[HSE06] alpha-aluminium oxide, Os at the Al position, charge +2, spin 3/2, about C3 symmetry, nucleus: O with 3 Al at 1.92 to 2.11 Å and 1 Os at 1.96 Å, 1.96 Å from the atom with the most spin, mean of 3 alike (remark: the sign means little, as η is near 1): ¹⁷O quadrupolar coupling constant CQ = -3.41 MHz, EFG asymmetry parameter η = 0.91
[DD-PBE0 on HSE06 geometries] monoclinic HfO2 [P21/c], C on O's site next to In on Hf's site, charge 0, spin 1/2, on the O site with 3 Hf at a mean 2.08 Å, about C1 symmetry, nucleus: O with 3 Hf at 2.13 to 2.18 Å and 1 In at 2.42 Å, 2.87 Å from the atom with the most spin (remark: the sign means little, as η is near 1): ¹⁷O quadrupolar coupling constant CQ = -0.53 MHz